Computed values

DFT (r2SCAN) predicts that Al on Zn's site next to a vacancy of Zn in ZnTe in F-43m (charge -1, Cs symmetry) has an Al–Te separation averaged over 4 neighbours of the defect's aluminum atom (64-site supercell, single-k-point sampling) of 2.646 angstrom and a total spin magnetic moment of 0 μ_B.